DFT results

Formula  Case  Functional  Remark  Migration energy for long-range transport measured from the global-minimum site, charge state +1 [eV]
hydrogen interstitial (H_i) in a-InGaZnO<sub>4</sub> quenched at a rate of 270 K/ps  simulation cell of 168 atoms, sample ID 8  HISS  a learned potential made the glass; the activation energy is too high, to judge by measurements  1.06
hydrogen interstitial (H_i) in a-In-Al-Zn-O with In:Al:Zn = 3:1:2  simulation cell of 154 atoms, sample ID 2  r²SCAN  a learned potential made the glass; the activation energy is too high, to judge by measurements on In-Ga-Zn oxides  1.44
amorphous indium magnesium oxide (In:Mg = 5:1 in atomic ratio) with interstitial hydrogen  simulation cell of 145 atoms, sample ID 5  DD-PBE0  a learned potential made the glass; the activation energy is too high, to judge by measurements on In-Ga-Zn oxides  0.99
interstitial H in amorphous In-Ti oxide (In:Ti = 5:1)  155-atom sample no. 3  HSE  a learned potential made the glass; the activation energy is too high, to judge by measurements on In-Ga-Zn oxides  1.35
hydrogen interstitial (H_i) in a-In-Ga-Mg-O with In:Ga:Mg = 1:1:1  simulation cell of 154 atoms, sample ID 3  HISS  a learned potential made the glass; the activation energy is too high, to judge by measurements on In-Ga-Zn oxides  1.53
hydrogen interstitial (H_i) in a-In-Ga-Zn-O with In:Ga:Zn = 1:1:4  simulation cell of 156 atoms, sample ID 1  r²SCAN  a learned potential made the glass; the activation energy is too high, to judge by measurements  1.07
amorphous tin zinc oxide (Sn:Zn = 1:2 in atomic ratio) with interstitial hydrogen  simulation cell of 154 atoms, sample ID 3  HSE  a learned potential made the glass; the activation energy is too high, to judge by measurements on In-Ga-Zn oxides  1.27
amorphous indium germanium oxide (In:Ge = 5:1 in atomic ratio) with interstitial hydrogen  simulation cell of 155 atoms, sample ID 1  HISS  a learned potential made the glass; the activation energy is too high, to judge by measurements on In-Ga-Zn oxides  1.03